At the r2SCAN+rVV10 level, Sn2In2Te5 in P3m1 (P3m1 order with 36% unlike pairs) shows a volumetric mass density of 6.439 g/cm³, a mean nearest-neighbour distance of 2.999 angstrom, a unit-cell parameter a of 4.338 angstrom and a unit-cell edge length c of 34.97 angstrom.